| Compound | Symmetry | Method | Result |
|---|---|---|---|
| AcAlNpO6 | P312, #149 | r²SCAN+U | calculated band gap 2.49 eV |
| K2AgSbBr6 | P21/c, #14 | r²SCAN+rVV10 | calculated direct gap Eg^dir 2.32 eV; calculated Eg (with SOC) 1.64 eV |
| KTlCdBr6 | P312 | r²SCAN+rVV10 shifted to the HSE06 gap | calculated E_onset − Eg 0.14 eV; direct absorption onset at α = 10 μm⁻¹ 3.20 eV; linear absorption coefficient (direct transitions, 589 nm) 0.00 per μm; ideal solar cell efficiency for a 0.5 μm thick absorber with direct absorption only 7.8 % |
| YSbTe | I4/mmm | r²SCAN+rVV10 | rigidity modulus 39.0 GPa; Young's modulus 97.9 GPa; Poisson's ratio 0.26; density 6.67 g/cc; bulk modulus B 66.4 GPa; universal anisotropic index 0.68 |